Calculations on electrons in BiSbTe₃ (space group P2/m) with HSE06+SOC yield a Seebeck coefficient S at T = 900 K and doping concentration 1e+18 cm⁻³ of 24 uV/K and a Seebeck coefficient S at T = 900 K and doping concentration 1e+19 cm⁻³ of -5 uV/K.
With r²SCAN, we obtain for Ca₃Au₂Ge₃ (space group Cmcm) an electric field gradient (EFG) V_zz at gold nuclei of 29.6 ×10²¹ V/m², a gold electric field gradient (EFG) asymmetry parameter of 0.26, a magnitude of the Au quadrupole coupling constant of 392 MHz and a highest nuclear quadrupole resonance frequency of gold of 198 MHz.
Calculations on the 193Ir Mössbauer spectrum of Ir₆In₅B₂ (space group P6̄2m) with r²SCAN yield a quadrupole splitting ΔE_Q of Ir of -4.73 mm/s, an electric field gradient (EFG) V_zz at iridium nuclei of -28.0 ×10²¹ V/m² and an iridium electric field gradient (EFG) asymmetry parameter of 0.77.
Calculations on KEr(SO₄)₂ (potassium erbium double sulfate) (space group P2₁/c) (absolute temperature 300 K) with r²SCAN yield a phonon thermal conductivity in the a direction inside one 100 nm grain of 1.2 W/(m K) and a lattice thermal conductivity along the c axis within a single 100 nm grain of 0.94 W/(m K).
Calculations on Pd2PtBi6 (space group P-31m) with r²SCAN+rVV10 yield an electric field gradient (EFG) V_zz at palladium nuclei of 0.02 ×10²¹ V/m², an electric field gradient (EFG) V_zz at platinum nuclei of -3.68 ×10²¹ V/m² and a platinum electric field gradient (EFG) asymmetry parameter of 0.00.
With r²SCAN+SOC, we obtain for Fe₂CoRhP₂ (space group Pmc2₁) a m_orb(Co) for M ∥ b of 0.014 μ_B and an orbital contribution to the Co magnetic moment with spins oriented along the c axis of 0.011 μ_B.
With r²SCAN, we obtain for the 193Ir Mössbauer spectrum of YIr₃B (space group Pm3̄m) a quadrupole splitting ΔE_Q of Ir of -1.48 mm/s, an electric field gradient (EFG) V_zz at iridium nuclei of -9.61 ×10²¹ V/m² and an iridium electric field gradient (EFG) asymmetry parameter of 0.00.
Calculations on Rb3Na2AuP2 (space group P63/mmc) with r²SCAN+rVV10 yield an electric field gradient (EFG) V_zz at gold nuclei of -67.8 ×10²¹ V/m² and a gold electric field gradient (EFG) asymmetry parameter of 0.00.
With r²SCAN shifted to the HSE06 gap, we obtain for CsTlRhF₆ (space group P312) an index of refraction at 589 nm of 0.86.
Calculations on CsV(SO₄)₂ (space group P3̄) (absolute temperature 300 K) with r²SCAN+U yield a phonon thermal conductivity in the a direction inside one 100 nm grain of 2.3 W/(m K) and a single-grain lattice thermal conductivity κ_l (b axis, 100 nm grain) of 2.3 W/(m K).
Calculations on the 197Au Mössbauer spectrum of La₂Au₂Ga₃ (space group C2/m) with r²SCAN yield a quadrupole splitting ΔE_Q of Au of 1.11 mm/s, an electric field gradient (EFG) V_zz at gold nuclei of 9.93 ×10²¹ V/m² and a gold electric field gradient (EFG) asymmetry parameter of 0.60.
Calculations on the 197Au Mössbauer spectrum of CaY₂AgAu₂Al₃ (space group Amm2) with r²SCAN yield a quadrupole splitting ΔE_Q of Au of 2.06 mm/s, an electric field gradient (EFG) V_zz at gold nuclei of 19.0 ×10²¹ V/m² and a gold electric field gradient (EFG) asymmetry parameter of 0.37.